When AgAlSi2As4 [I-4] is calculated with DFT (r2SCAN), the total magnetic moment per atom is 0.0 Bohr magnetons per atom.